We ran MACE-MPA-0 (machine-learned potential) on perovskite LaScO<sub>3</sub> (+3% axial strain in the [100] direction) and found that its lowest optical phonon frequency at Γ (imaginary shown as negative) is 87.09 cm-1.
We ran PBEsol on As1 Ca1 I1 Mg1 (Pmm2) and found that its lowest optical phonon frequency at Γ (imaginary shown as negative) is 32.54 cm-1, its mean electronic dielectric constant ε<sub>∞</sub> is 5.504 and its polarization-averaged long-wavelength refractive index is 2.346.